First-principles data

## Ba2SrPd9 [C2/m], neutral Sr interstitial, 36-atom cell
HISS results
mean density of states in a window of roughly ±0.4 eV centred on E_F: 0.305 states/eV per atom

## Ti2Co2Ni2GaAl [P-4m2]
r²SCAN+rVV10 results
mean density of states in a window of roughly ±0.4 eV centred on E_F: 0.315 states/eV per atom
spin polarization near E_F: 39.45 %
highest spin magnetic moment among all atomic sites: 1.414 μB

## intermetallic Pt3Pd3Zn [P63/m, #176], V_Pt^0 center, 28-atom cell
DFT-PBEsol results
mean density of states in a window of roughly ±0.4 eV centred on E_F: 1.192 states/eV per atom

## vanadium gold sulfide V2AuS4 [Imm2, #44], Vac_S^0 center (4-fold site), 35-atom cell
DFT-PBEsol results
mean density of states in a window of roughly ±0.4 eV centred on E_F: 0.566 states/eV per atom
spin polarization near E_F: -2.14 %
net magnetic moment of the simulation cell (spin only): 0.537 μB
highest spin magnetic moment among all atomic sites: 0.183 μB

## tantalum manganese selenide Ta2MnSe4 [P-1, #2], V_Ta^0 center, 28-atom cell
DFT-r2SCAN results
mean density of states in a window of roughly ±0.4 eV centred on E_F: 0.355 states/eV per atom
net magnetic moment of the simulation cell (spin only): 0.088 μB
highest spin magnetic moment among all atomic sites: 4.160 μB

## intermetallic TaRh [Pmma, #51], W_Ta center (site 1 of 2), 1 in 12
r²SCAN+SOC results
mean density of states in a window of roughly ±0.4 eV centred on E_F: 0.750 states/eV per atom

## hafnium titanium carbide Hf2Ti6C5 [Cm, #8], vanadium atom occupying a Hf lattice site (4-fold site), 1 in 4
DFT-HSE06 results
mean density of states in a window of roughly ±0.4 eV centred on E_F: 0.331 states/eV per atom

## 2H-Ag, Hf_Ag center, 1 in 36
MS0 results
mean density of states in a window of roughly ±0.4 eV centred on E_F: 0.320 states/eV per atom